{"compound": "CoRh", "space_group": "P-6m2", "method": "GGA-PBE", "remark": "doubtful", "density of electronic states g(E) within roughly 0.2 eV on either side of the Fermi level [states/eV per atom]": 1.133}
{"compound": "InFe3O6", "space_group": "R3", "method": "r²SCAN+rVV10", "computed electronic band gap [eV]": 1.4}
{"compound": "Hf2ZrS6", "space_group": "P-3m1", "system": "+1.5% uniaxial strain along [1-100]", "method": "PBE+D3(BJ)", "ε_s": 33}
{"compound": "K2Mn8O17", "space_group": "C2/m", "method": "PBE+U", "maximum spin magnetic moment on a single atom [Bohr magnetons]": 3.370}
{"compound": "RhCo4", "space_group": "R-3m", "method": "GGA-PBEsol", "average volume per atom [Å3/atom]": 11}
{"compound": "ordered Hf0.75Zr0.25O2", "space_group": "P4/mmm", "method": "MACE-MPA-0 (machine-learned potential)", "average volume per atom [Å3/atom]": 11}
{"compound": "HfTiNb2N4", "space_group": "P2/m", "method": "GGA-PBEsol", "ΔE_f [eV/atom]": -1.6}
{"compound": "Nb2MoO6", "space_group": "P42/mnm", "system": "-0.75% [001] uniaxial strain", "method": "PET-OMat-S (machine-learned potential)", "remark": "doubtful: it relaxed to a cell whose proportions differ from the given one's by over 8%", "strain energy per atom [meV per atom]": 0.248, "uniaxial stress (+ tensile, − compressive) [GPa]": -0.939}